1. Al(Me-amd) adsorbed on Al/Co-terminated CoAl(110), Me-amd: N,N'-dimethylacetamidinate: rev-vdW-DF2 shortest bond from adsorbate Al to surface Co 2.40 Å, shortest bond from adsorbate Al to surface Al 2.80 Å, Al-N bond length within the adsorbate 1.94 Å, longest C-N bond length within the adsorbate 1.45 Å, Al-C bond length within the adsorbate 2.36 Å, C-C bond length within the adsorbate 1.50 Å